- InGaZnO4 in the amorphous phase, O atom (neighbours In at 2.06 Å (which has 4 O), Zn at 2.16 Å (5 O), In at 2.21 Å (6 O), In at 2.24 Å (6 O)), pristine structure from quench run 8: r²SCAN ΔSCF (remark: not checked against measurements; a learned potential made the glass) core-level O 1s binding-energy shift (relative to its element's mean in the defect-free film) -0.49 eV